Calculated properties

We ran r²SCAN on Bi2Rb2O5 (space group Pbam, no. 55) and found that its spectral bandwidth of optical hyperbolicity is 0.40 eV, its CIELAB chroma C*ab is 6, its CIE L* is 42, its colour coordinate a* is 5, its color coordinate b* is 2 and its minimum plasma frequency over polarization directions is 1.47 eV.
We ran r²SCAN+rVV10 on NaBF4 (space group I4_1/amd, no. 141) and found that its E_form is -3.20 eV per atom. As measured, NaBF4 (Cmcm) has a formation enthalpy of -1774 kJ/mol (single crystal, 298 K).
We ran HSE06 on wurtzite-derived ZnSiN2 and found that its calculated band gap Eg is 4.85 eV.
When RbB2F7 (space group Cm) is calculated with r²SCAN+rVV10 (remark: without LO-TO splitting), the top zone-centre optical mode is 1261 cm^-1.
We ran r²SCAN+rVV10 on TiSrN2 (space group P4/nmm, no. 129) (remark: without LO-TO splitting) and found that its top zone-centre optical mode is 828 cm^-1.
When HgRbGeF7 (space group Cmcm, no. 63) is calculated with r²SCAN (remark: without LO-TO splitting), the top zone-centre optical mode is 678 cm^-1.
We ran r²SCAN on NiP4 (space group P2_1, no. 4) and found that its E_form is -0.06 eV per atom.
When RhBaSi (space group P4/nmm, no. 129) is calculated with r²SCAN, the E_form is -0.85 eV per atom.
We ran r²SCAN on CdCuLiS2 (space group P3m1, no. 156) and found that its total magnetic moment per atom is 0.00 μB per atom.
When Bi4PdSrNa2 (space group P4/nmm, no. 129) (wavelength: 633, thickness: 10) is calculated with r²SCAN+rVV10, the minimum plasma frequency over polarization directions is 1.82 eV, the spectral width of the transparent region above the lowest plasmon frequency is 0.00 eV, the R at 633 nm is 70 %, the Q_LSP (−ε′/ε″) at 633 nm is 2.40, the CIE L* is 83 and the colour coordinate a* is -3.
When Cd3Ga4MoO12 (space group Ia-3) is calculated with r²SCAN with independent particles and HSE06's gap, at long wavelengths, the independent-particle birefringence Δn in the long-wavelength limit is 0.000 and the zero-frequency IPA refractive index n(0) is 2.19.
When CsAgCdTe2 (space group P21/c) is calculated with r²SCAN+rVV10, the E_form is -0.70 eV per atom.
When Os2LaGe2 (space group I4/mmm, no. 139) is calculated with linear response in PBEsol, the total EPC strength is 0.36.
We ran PBEsol on SrNa2Se2 (space group P-3m1, no. 164) and found that its frequency of the most intense Raman mode above 50 cm⁻¹ is 130 cm^-1, its absolute Raman efficiency of the dominant line at wavenumbers greater than 50 cm⁻¹ is 87.1 10⁻⁹ per cm and steradian, its total Raman scattering efficiency above 50 cm⁻¹ (excluding LO modes) is 218.5 10⁻⁹ per cm and steradian, its fraction of the total integrated Raman intensity in the strongest peak is 40 % and its frequency of the highest optical mode at q = 0 neglecting LO–TO splitting is 191 cm^-1.
We ran HSE06 with spin-orbit coupling on TlBiO2 (space group P2) and found that its HSE06 band-gap energy (SOC included) is 1.40 eV, its HSE06 spin splitting at the valence band maximum is 7 meV, its CBM spin splitting (HSE06) is 318 meV, its HSE06 Rashba coefficient αR at the CBM is 1.25 eV Å, its proportion of conduction band edge spin polarization along one axis, HSE06 hybrid functional is 60 % and its HSE06 overall share of conduction-band-edge spins along a single axis is 60 %.
We ran r²SCAN on ZrSn(BO3)2 (space group R-3) and found that its mass per unit volume is 4.48 g/cm3, its formation energy with respect to competing phases is 81 meV per atom and its cohesive energy Ec is 6.46 eV per atom.